DFT results

When a (11-20)-oriented NiAs-type niobium monosulfide surface (6.5 Å thick film) is calculated with r²SCAN, the average nearest-neighbor distance ⟨dNN⟩ is 2.424 angstrom, the extent of the slab's atomic coordinates along the surface normal is 5.423 angstrom and the minimum interatomic distance is 2.346 angstrom. We ran PBEsol+DMFT on Sc3Mn2IrSn3 (Amm2) and found that its calculated Eg is 0.00 eV. When a (010)-oriented Zn2CdO3 surface (No. 9) (5.0 Å thick film) is calculated with HISS, the electron affinity (EA) is 3.48 eV. When Al at the Sn position in orthorhombic cadmium stannate (on 1 of 4 sublattice sites) is calculated with BEEF-vdW (remark: doubtful: it includes the strain energy of another functional's geometry), the substitution energy is -1.17 eV. When a (100)-oriented Co2Rh surface (No. 129) (3.9 Å thick film) is calculated with PBEsol+DMFT, the largest paramagnetic-state d-shell local moment at long times is 1.374 μ_B, the largest instantaneous d-shell magnetic moment is 1.822 μ_B and the mass enhancement m*/m is 3.313. When Ag at the Zn position (next to 5 Pd, 1 Ti and 8 Zn) in Zn3Pd2Ti (No. 99) (on 1 of 12 sublattice sites) is calculated with HISS (remark: doubtful: the cell isn't fully relaxed), the density of states N(E) averaged over approximately EF ± 0.4 eV is 0.282 states/eV per atom, the DOS spin polarization near EF is 2.12 %, the total magnetization of the cell is 4.135 μ_B and the maximum atom-resolved spin moment is 1.067 μ_B. When Ge at the Al position in AlCo4La (No. 187) (on 1 of 6 sublattice sites) is calculated with r²SCAN, the substitution energy is -0.18 eV. When Ti2GaGe3 (Pm) is calculated with GGA-PBEsol, the calculated Eg is 0.00 eV. We ran HISS on the (100) surface of B3N2P (I-4m2) (8.3 Å film) and found that its calculated Eg is 1.53 eV. We ran GGA-PBEsol on TiTaV2Ge2 (P4mm) and found that its density of states N(E) averaged over approximately EF ± 0.4 eV is 0.526 states/eV per atom. When the (110) surface of CoNi2Zn (P4/mmm) (3.6 Å film) is calculated with optPBE-vdW, the E_vac − EF is 4.81 eV. When Sr at the La position in CoLaC (No. 131) (on 1 of 8 sublattice sites) is calculated with HSE (remark: doubtful: the k-mesh, or the interpolation on it, may be too coarse), the density of states N(E) averaged over approximately EF ± 0.4 eV is 0.403 states/eV per atom. When SnAg2MgSe4 (No. 82) is calculated with rev-vdW-DF2 (remark: doubtful), the calculated largest spacing between adjacent energy levels near the Fermi level is 0.850 eV. When a (001)-oriented InCa3N3 surface (No. 63) (10.0 Å thick film) is calculated with HSE, the electron affinity (EA) is 2.86 eV. We ran DD-PBE0+SOC on Zn2SnRb2Te4 (No. 2) and found that its calculated largest spacing between adjacent energy levels near the Fermi level is 0.892 eV and its calculated energy separation between the highest filled and lowest empty states is 0.892 eV. We ran HSE on Rh3Ni2CuAl6 (C2/m) and found that its density of states N(E) averaged over approximately EF ± 0.4 eV is 0.332 states/eV per atom. We ran GGA-PBEsol on Br at the Se position in ordered Mg0.25Cd0.25Zn0.5Se (No. 121) (on 1 of 16 sublattice sites) and found that its substitution energy is 0.96 eV. We ran r2SCAN+rVV10 on MnTiTe4 (No. 164) and found that its density of states N(E) averaged over approximately EF ± 0.4 eV is 0.461 states/eV per atom, its DOS spin polarization near EF is 44.54 % and its maximum atom-resolved spin moment is 3.625 μ_B. When the (100) facet of barium chromate (BaCrO4) (No. 141) (3.9 Å thick film) is calculated with HSE, the calculated Eg is 4.51 eV. In experiments on bulk BaCrO4 (Pnma), the band gap is 2.6 eV. We ran HSE on GaAl3As2Sb2 (P3m1) and found that its ΔHf is -0.37 eV per atom. When a sheet of GaBNP (C2/m) (1 layer) is calculated with r2SCAN+D3(BJ)-ATM, the electron affinity (EA) is 3.88 eV. We ran GGA-PBEsol on Ti at the Zr position in Pd9Zr2Ge (No. 123) (on 1 of 4 sublattice sites) and found that its substitution energy is 0.74 eV. When a neutral interstitial F atom in Al5NAs4 (No. 8) (30 atoms per supercell, pure elements as reference) is calculated with SevenNet-l3i5 (machine-learned potential), the E_form is -4.18 eV. When NpB12 (Fm-3m) is calculated with GGA-PBEsol, the unit-cell edge length a is 7.413 angstrom, the density is 5.980 g/cm3, the average nearest-neighbor distance ⟨dNN⟩ is 1.775 angstrom and the minimum interatomic distance is 1.694 angstrom. When FeBa2O2F2 (No. 139) is calculated with SevenNet-l3i5 (machine-learned potential), the volume is 17.3 Å^3/atom. We ran HSE on Ra2Na3AgSi2S8 (P2) and found that its median of the energy distribution of optical transitions is 7.609 eV. We ran DFT-LDA on a (010)-oriented Ir5Ta surface (No. 65) (17.4 Å thick film) and found that its density of states N(E) averaged over approximately EF ± 0.2 eV is 0.783 states/eV per atom. We ran r²SCAN on Cd substituting for Mg in Ca4MgAg5 (P4/mmm) (1 in 4) and found that its density of states N(E) averaged over approximately EF ± 0.4 eV is 0.530 states/eV per atom. When Ni2BaGe (No. 194) is calculated with GGA-PBEsol, the ΔHf is -0.39 eV per atom. We ran AM05 on neutral S on the Sn site (next to 2 S and 4 Te) in Sn3Ge3STe5 (No. 1) (supercell size: 24 atoms) and found that its calculated energy separation between the highest filled and lowest empty states is 0.000 eV. We ran HSE on a neutral Mg vacancy (site 1 of 2) in Mg3ZnO4 (C2/c) (32-atom cell) and found that its calculated largest spacing between adjacent energy levels near the Fermi level is 4.384 eV, its calculated energy separation between the highest filled and lowest empty states is 0.000 eV, its total magnetization of the cell is 2 μ_B and its maximum atom-resolved spin moment is 0.230 μ_B. We ran r²SCAN on a (110)-oriented Hf3SiN surface (No. 63) (6.4 Å thick film) and found that its density of states N(E) averaged over approximately EF ± 0.2 eV is 0.669 states/eV per atom.